DFT results

At the r2SCAN (on a learned potential's structures, which DFT didn't relax again where its forces were small, with any size correction from that potential's own relaxations) level, 2H-BaNiO₃ (remark: here with no correction for the supercell's size) shows a migration barrier for interstitial Cu along the easiest path of 0.918 eV.

According to r2SCAN+U (on a learned potential's structures, which DFT didn't relax again where its forces were small, with any size correction from that potential's own relaxations), monoclinic LaSm₃Fe₄O₁₂ [Pm, No. 6] has a migration barrier for interstitial Cu along the easiest path of 0.403 eV.